Simulation summary

6R-TaSe2 / r²SCAN / density of states within about 0.4 eV of the Fermi energy: 0.517 states/eV per atom
MgZnSe2 (space group Pca2_1), 2 + 2 superlattice / PET-OMat-S (machine-learned potential) / G_H: 20.17 GPa / VRH Young's modulus: 53.24 GPa / ν_H: 0.320 / polycrystalline P-wave velocity: 4.327 km/s / isotropic aggregate V_S: 2.227 km/s / elastic-constant Debye temperature T_D: 253.0 K
MoSe2, sheet / r²SCAN / E_vac − E_VBM: 5.50 eV
Al2B2N2AsP (space group P3m1), 1 + 1 superlattice / RPBE / average electron effective mass: 0.27 m_0
NbWRe (space group Cmme), 2 + 2 superlattice / LDA / calculated bandgap energy: 0.00 eV
MnCuCdIn (space group P4mm) / GGA-PBEsol / density of states within about 0.4 eV of the Fermi energy: 0.502 states/eV per atom / degree of spin polarisation around E_F: -34.57 % / largest local spin magnetic moment μ_spin: 3.272 μ_B
LaZn2 (space group P6/mmm) / GGA-PBEsol / calculated bandgap energy: 0.00 eV
InTe, isolated sheet, two layers, parallel, Te over a hollow / PBE+D3(BJ) (remark: doubtful) / conduction band minimum below the vacuum level: 3.99 eV
Ga2SeS, sheet / optB88-vdW (remark: doubtful: it includes the strain energy of another functional's geometry) / formation energy per atom: -0.61 eV/atom
Al2AsP (space group R3m), 1 + 1 superlattice / SevenNet-0 (machine-learned potential) / mean atomic volume: 22.1 Å³/atom
VTeSe, isolated sheet, two layers, parallel, Se over a hollow / vdW-DF (remark: doubtful) / WF: 4.82 eV
HfTiC2 (space group P4/mmm) / GGA-PBEsol / density of states within about 0.4 eV of the Fermi energy: 0.162 states/eV per atom
Sn4TeSSe2 (space group P4/mmm), 2 + 2 superlattice / GGA-PBE (remark: doubtful: differences from other cells or methods may come from unequal k-meshes, smearings or other settings) / mean atomic volume: 28.3 Å³/atom
PdPtAs4 (space group P-1), 1 + 1 superlattice / GGA-PBEsol (remark: doubtful) / static relative permittivity: 31.0
MoSSe, sheet, two layers, parallel, S over Mo / rev-vdW-DF2 (remark: doubtful) / conduction band minimum below the vacuum level: 3.89 eV
Sb2Se2Te, isolated sheet / r2SCAN+D3(BJ) / conduction band minimum below the vacuum level: 4.57 eV
rock-salt LiCl (space group Fm-3m) / GW (G0W0@PBE) / calculated bandgap energy: 8.78 eV [experiment: band gap = 9.4 eV (NaCl structure)]
InGaAl2P4 (space group Pm), 1 + 1 superlattice / PET-MAD-S 1.6+D3(BJ) (machine-learned potential) / mean atomic volume: 21.4 Å³/atom
Janus SnSSe (space group P3m1) / PBE+D3(BJ) / mean atomic volume: 24.0 Å³/atom
ZrS2, isolated sheet, two layers, parallel, S over a deeper S / rev-vdW-DF2 / E_vac − E_VBM: 6.53 eV
Be2YNbGe2 (space group P-3m1) / GGA-PBE / density of states within about 0.4 eV of the Fermi energy: 0.246 states/eV per atom
trigonal Mg3As2 / MACE-MPA-0 (machine-learned potential) / formation energy per atom: -0.59 eV/atom [experiment: Mg3As2 (phase not stated): formation enthalpy = -440 kJ/mol (298 K, Knudsen effusion mass spectrometry)]
MoTe2, isolated sheet / GGA-PBEsol (remark: doubtful: it includes the strain energy of another functional's geometry) / formation energy per atom: -0.19 eV/atom
TaWMo2As4 (space group Pmm2) / GGA-PBEsol (remark: doubtful: it includes the strain energy of another functional's geometry) / formation energy per atom: -0.26 eV/atom